Simulation summary

rhombohedral Ba2NdSbO6 (No. 148) by DFT-HSE06 (remark: 4f levels left out) → theoretical electronic band gap 5.73 eV
Li7USe6 (R3) by DFT-r2SCAN → electron DOS effective mass 14 mₑ, conduction band effective density of states N_c at 300 K 1.3e+21 cm^-3, gap to the next-higher conduction band in the same spin channel 0.02 eV, valence-band density-of-states effective mass 21 mₑ, effective density of states in the valence band at 300 K 2.5e+21 cm^-3, separation of the two highest valence bands in the VBM spin channel 0.17 eV
cubic La12Ni6Au (No. 204) by DFT-r2SCAN → E_form -0.29 eV per atom
rhombohedral CoGeF6 (No. 148) by r2SCAN+U → band gap pressure coefficient -3.7 meV/GPa, theoretical slope of E_g versus the natural logarithm of volume 0.12 eV, theoretical V(∂E_g^dir/∂V) 0.33 eV, d ln M/d ln V -0.01, bulk modulus under hydrostatic loading 31.4 GPa
DyZnIn (P63/mmc) by DFT-r2SCAN → Re ε_r at 633 nm wavelength -1.5, imaginary relative permittivity (2nk) at 633 nm 12
orthorhombic Ba3Sr3Ga4 (No. 38) by DFT-r2SCAN → net spin moment 0.02 μ_B/atom
monoclinic Rb2CeSm2Se6 (No. 12) by r2SCAN+rVV10 → energy separation between the two highest valence bands 0.00 eV
orthorhombic Sc5As2S (No. 62) by DFT-r2SCAN → D(E_F) 0.62 per eV per atom
orthorhombic CaAuAl4 (No. 63) by DFT-r2SCAN → per-atom electron population of the occupied Au(5d) states 9.5, occupied Au 5d band centre relative to E_F -6.49 eV, per-atom electron population of the occupied Al(3p) states 2.4, occupied Al 3p band centre relative to E_F -3.50 eV
Sr4HfO6 (R-3c) by r2SCAN shifted to the HSE06 gap → static refractive index n(0) 1.88, ion-clamped dielectric constant 3.55, n at 589 nm 1.92, birefringence in the long-wavelength limit 0.035, Δn(589 nm) 0.038, reciprocal dispersive power 39
Ba8RhPd2Pt (Cmmm) by DFT-r2SCAN → ⟨V_Bader⟩(Ba) 41.6 Å^3, ⟨V_Bader⟩(Rh) 46.9 Å^3, ⟨V_Bader⟩(Pd) 47.8 Å^3, ⟨V_Bader⟩(Pt) 47.5 Å^3
monoclinic Au2InSn2 (No. 11) by DFT-r2SCAN → shortest Au–In bond length 2.77 Å, shortest Au–Sn bond length 2.79 Å
orthorhombic HfV5Mo6 (No. 71) by DFT-r2SCAN → ħω_p (intraband, unscreened) 6.53 eV, minimum unscreened plasma energy over polarizations 5.62 eV, lowest plasmon excitation energy 11.25 eV, plasmonic figure of merit −ε′/ε″ at 633 nm 0.04, solar absorptance at zero transmittance 32 %, luminous transmittance of a 10 nm thick film 15 %
triclinic Ag2CdPdCl6 (No. 1) by r2SCAN+rVV10 → volume per atom 23.2 Å³/atom
tetragonal LaY14Zr (No. 123) by DFT-r2SCAN → net spin moment 0.00 μ_B/atom
tetragonal MgNi2B2 (No. 139) by DFT-r2SCAN → bulk modulus 194 GPa